At the RPBE ΔSCF on r2SCAN+rVV10 geometries level, a surface Mo atom (bonded to H and 10 Mo, and to C of the adsorbate; level with the adsorbate-free surface's top heavy atom) beside intact adsorbed CH2 on bare Mo(110) surface (0.89 nm⁻² coverage) shows a core-level Mo 3d5/2 binding energy (from the Fermi level, calibrated to one measured line) of 227.86 eV and a core-level Mo 3d5/2 binding-energy shift (relative to the substrate's own line) of -0.04 eV.

According to HSE06 ΔSCF on r2SCAN+rVV10 geometries, a Mo atom (bonded to 6 C) of intact adsorbed Mo(CO)6 on clean hexagonal La$_{2}$O$_{3}$(0001) (0.83 nm⁻² coverage) (remark: its lab check passed, but had no case like this; its calibration, in a metal, may not carry over; a bond of the surface opens; a little less sure, as it converged slowly; less sure for a transition metal in a compound) has a core-level Mo 3d5/2 binding energy (from the vacuum level of the adsorbate-free surface, calibrated to one measured line) of 232.77 eV.